compound	symmetry	system	theory	remark	result
trigonal ZrTe₂	P-3m1	two-dimensional (2D) nanosheet, 3 layers	LDA (VWN)	-	near-Fermi-level density of states (DOS, window half-width ≈ 0.2 eV) 0.338 states/eV per atom
monoclinic TaW₆(001) surface	C2/m	21.1 Å film	r²SCAN	-	near-Fermi-level density of states (DOS, window half-width ≈ 0.2 eV) 0.454 states/eV per atom
LaPtNiSi2	I4mm	(100) surface, 8.3 Å film	WC	-	near-Fermi-level density of states (DOS, window half-width ≈ 0.2 eV) 0.567 states/eV per atom
hexagonal AgAl(11-20) surface	P-6m2	6.0 Å film	PBE+D3(BJ)	doubtful	near-Fermi-level density of states (DOS, window half-width ≈ 0.2 eV) 0.311 states/eV per atom
MnNi₂	-	film, in (110) orientation,, about 8 Å thick	GGA-PBE	-	near-Fermi-level density of states (DOS, window half-width ≈ 0.2 eV) 1.116 states/eV per atom; spin polarisation near the Fermi level -22.85 %; max. atomic spin moment m_s 3.881 Bohr magnetons
tetragonal NbWCr₂N₂(100) surface	P4/nmm	4.5 Å film	GGA-PBE	doubtful	near-Fermi-level density of states (DOS, window half-width ≈ 0.2 eV) 1.082 states/eV per atom
monoclinic NbWS₄	Cm	two-dimensional (2D) nanosheet, 1 layer	GGA-PBE	-	near-Fermi-level density of states (DOS, window half-width ≈ 0.2 eV) 0.454 states/eV per atom
monoclinic FeTi₂S₄(001) surface	C2/m	10.0 Å film	RPBE	doubtful	near-Fermi-level density of states (DOS, window half-width ≈ 0.2 eV) 0.496 states/eV per atom
orthorhombic Cs₂ZrPAs(100) surface	Immm	10.4 Å film	GGA-PBE	-	near-Fermi-level density of states (DOS, window half-width ≈ 0.2 eV) 0.868 states/eV per atom
Rh	-	film, in (311) orientation,, about 11 Å thick, with Ru for the outermost Rh	r²SCAN	-	near-Fermi-level density of states (DOS, window half-width ≈ 0.2 eV) 1.466 states/eV per atom
HfZr2N3	I4/mmm	-	DFT-LDA	-	near-Fermi-level density of states (DOS, window half-width ≈ 0.2 eV) 0.318 states/eV per atom
rhombohedral ZnGePAs(11-20) surface	R3m	5.9 Å film	GGA-PBEsol	-	near-Fermi-level density of states (DOS, window half-width ≈ 0.2 eV) 0.293 states/eV per atom